DFT results

monoclinic Sr<sub>8</sub>Ag<sub>2</sub>N [#12]; r2SCAN+rVV10; nearest-neighbour Sr–N distance: 2.56 Å; NN Ag–Ag separation: 2.86 Å; nearest-neighbour Sr–Ag distance: 3.15 Å
triclinic Ag<sub>5</sub>Zn<sub>2</sub>In<sub>2</sub> [#2]; r²SCAN; mean Bader effective charge Q<sub>B</sub> of Ag: -0.19 e; mean Bader effective charge Q<sub>B</sub> of Zn: 0.24 e; mean Bader effective charge Q<sub>B</sub> of In: 0.23 e
monoclinic CsFe<sub>2</sub>PuCl<sub>8</sub> [#5]; r2SCAN+U+rVV10; computed direct gap E<sub>g</sub>^dir: 1.13 eV; bandgap calculated with spin–orbit coupling (SOC): 0.91 eV
AlBi2Hf3Zr3 [P-62m]; r²SCAN; volume-normalized absorption cross section of a small nanosphere in water (400–700 nm): 14 μm²/μm³; volume-normalized absorption cross section of a small nanosphere in water (700–1350 nm): 3.8 μm²/μm³